First-principles data

Within RPBE//r2SCAN+rVV10, the reaction Zr* + F* + CF3COOH(g) → Zr(CF3COO)* + HF(g) at a top Zr atom (originally bonded to 6 F; already out on the surface, 6.4 Å from its lattice site) on F-covered monoclinic ZrO2(-111), 18.0 F atoms/nm² (on a reconstructed surface, cell area 1.33 nm²) (remark: not checked against measurements; a state may be metastable; the surface has many rebuilt forms, and lower ones may exist; the surface is metastable, as it has a lower form) is found to have a ΔE of ligand uptake of 0.86 eV.